Calculated properties

r2SCAN+rVV10 predicts that K2CaTa2O7 (space group I4/mmm) (remark: doubtful: it includes the strain energy of another functional's geometry) has an E_form of -3.0 eV atom⁻¹.